{"compound": "Si(OCH3)4 + CH3CH2OH → Si(OCH2CH3)(OCH3)3 + CH3OH (gas-phase protonolysis)", "method": "transition-state theory with Eckart tunneling on ωB97M-V//ωB97X-D3(BJ)", "remark": "this method missed its lab check on rates", "log₁₀ reaction probability per collision (100 °C, high-pressure limit)": -18.2, "log₁₀ reaction probability per collision (200 °C, high-pressure limit)": -15.7, "log₁₀ reaction probability per collision (300 °C, high-pressure limit)": -14.1, "log₁₀ reaction probability per collision (400 °C, high-pressure limit)": -12.9}
{"compound": "gas-phase ligand exchange Ru(Me-amd)2(CO)2 + BCl3 → Ru(Me-amd)Cl(CO)2 + BCl2N(C(CH3)(NCH3))(CH3)", "system": "Me-amd: N,N'-dimethylacetamidinate", "method": "transition-state theory with Eckart tunneling on ωB97M-V//ωB97X-D3(BJ)", "remark": "not checked against measurements; overstated, as the saddle lies below the reactants", "log₁₀ reaction probability per collision (100 °C, high-pressure limit)": -2.2, "log₁₀ reaction probability per collision (200 °C, high-pressure limit)": -3.2, "log₁₀ reaction probability per collision (300 °C, high-pressure limit)": -3.8, "log₁₀ reaction probability per collision (400 °C, high-pressure limit)": -4.1}
{"compound": "gas-phase protolysis SiH3N(CH3)2 + CH3C(O)OH → SiH2(N(CH3)2)(OC(CH3)(O)) + H2", "method": "transition-state theory with Eckart tunneling on ωB97M-V//ωB97X-D3(BJ)", "remark": "this method missed its lab check on rates", "log₁₀ reaction probability per collision (100 °C, high-pressure limit)": -16.7, "log₁₀ reaction probability per collision (200 °C, high-pressure limit)": -14.6, "log₁₀ reaction probability per collision (300 °C, high-pressure limit)": -13.2, "log₁₀ reaction probability per collision (400 °C, high-pressure limit)": -12.2}
{"compound": "gas-phase abstraction Ti(N(CH3)2)2Cl2 + O → Ti(CH3NCH2)(N(CH3)2)Cl2 + OH", "method": "transition-state theory with Eckart tunneling on ωB97M-V//ωB97X-D3(BJ)", "remark": "not checked against measurements; in ωB97M-V at 300 °C it's limited by collisions, so only an upper bound; overstated, as the saddle lies below the reactants; the pair may be trapped as a complex", "log₁₀ reaction probability per collision (100 °C, high-pressure limit)": 0.0, "log₁₀ reaction probability per collision (200 °C, high-pressure limit)": 0.0, "log₁₀ reaction probability per collision (300 °C, high-pressure limit)": 0.0, "log₁₀ reaction probability per collision (400 °C, high-pressure limit)": 0.0}